Formula  Case  Theory  Remark  Isotropic ³¹P hyperfine coupling a [MHz]  Axial ³¹P hyperfine coupling b (A∥ = a + 2b) [MHz]
ZB indium phosphide  Si-vacancy pair (SiIn–VIn), charge -1, spin 1/2, about C1 symmetry, nucleus: P with 4 In at 2.56 to 2.60 Å, 4.05 Å from the atom with the most spin  r²SCAN on HSE06 geometries  the isotropic part lacks core polarization  41.4  15.8